Computed values

formula, space group, functional, remark, result
RbHg5Cl11, C2/m, r²SCAN+D3, -, volume 28 A^3/atom
Cl₆CoNiRb₂, "P4/mmm, tetragonal", r²SCAN+U+rVV10, -, largest site-resolved magnetic moment 2.63 Bohr magnetons; μ0M 0.00 T; min(E_non-FM) − EFM -109 meV per magnetic atom
F₆FeNa₂, "P4₂/mnm, tetragonal", r²SCAN+U, the magnetic order is undecided, largest site-resolved magnetic moment 3.29 Bohr magnetons; μ0M 0.39 T; min(E_non-FM) − EFM -0.1 meV per magnetic atom
AuBi₂Cl₃S₂, "C2/m, monoclinic", vdW-DF3-opt2, -, net spin moment 0.0 Bohr magnetons per atom
LiZrSe2, P-3m1, r2SCAN, -, crystal density 5.26 g cm⁻³; atomization energy per atom 4.63 eV per atom; DOS(EF) 0.40 per eV per atom
F₆FeV, "R-3, rhombohedral", r2SCAN, -, largest site-resolved magnetic moment 3.96 Bohr magnetons; μ0M 0.35 T; min(E_non-FM) − EFM 31.7 meV per magnetic atom
La₃PSe₅Th, "Pmn2₁, orthorhombic", r²SCAN+rVV10, -, net spin moment 0.0 Bohr magnetons per atom
Cu₂MgO₄, "C2/m, monoclinic", r2SCAN, -, net spin moment 0.0 Bohr magnetons per atom